DFT results

A gain peak (mostly the antisymmetric C-H stretch of CH3 bonded to Al) in the infrared difference spectrum (after less before, reacting groups only, field normal to the surface, 20 cm-1 line width) of the step O-SiMe3* + Al2Me6 → O-Al2Me5* + SiMe4 (earlier: SiMe3(NMe2) binds at O-H and loses NMe2 as HNMe2) on hydroxylated α-Al2O3(0001) surface with 15.3 bridging OH groups per nm² (in-plane cell area of 1.4 nm²) was studied in r²SCAN+rVV10 (remark: not checked against measurements; the product may have lower forms), where its increase in infrared intensity per cell (equivalent single line of the same height) equals 25 km/mol.

A gain peak (mostly the O-H stretch of hydrogen-bonded OH bonded to two Hf; the lower in wavenumber of 2 such) in the infrared difference spectrum (after less before, reacting groups only, field normal to the surface, 20 cm-1 line width) of the step O-H* + MoOCl4 → O-MoOCl3* + HCl on hydroxylated monoclinic HfO2(-111) slab carrying 2.3 bridging and 2.3 terminal OH groups per square nanometer (in-plane cell area of 1.3 nm²) was studied in r²SCAN+rVV10 (remark: not checked against measurements; other bonds also changed, which the equation doesn't show; the product may have lower forms), where its increase in infrared intensity per cell (equivalent single line of the same height) equals 120 km/mol.

A gain peak (mostly the antisymmetric deformation of CH3 bonded to O) in the infrared difference spectrum (after less before, reacting groups only, field normal to the surface, 20 cm-1 line width) of the step O-H* + Si(nPr)(OMe)3 → O-Si(OMe)3* + C3H8 on amorphous SiO2 surface model (OH coverage = 4.1 nm⁻²) (in-plane cell area of 1.5 nm²) was studied in r²SCAN+rVV10 (remark: not checked against measurements; one small patch, and a learned potential made the glass; the product may have lower forms), where its increase in infrared intensity per cell (equivalent single line of the same height) equals 13 km/mol.

Within r²SCAN+rVV10, a gain peak (mostly the umbrella of CH3 bonded to Si) in the infrared difference spectrum (after less before, reacting groups only, field normal to the surface, 20 cm-1 line width) of the step SiMe3Cl → SiMe3* + Cl* on bare Si(100), with buckled dimers (p(2×2)) (1.2 nm² cell) (remark: not checked against measurements; the product may have lower forms) is found to have an increase in infrared intensity per cell (equivalent single line of the same height) of 5.1 km/mol.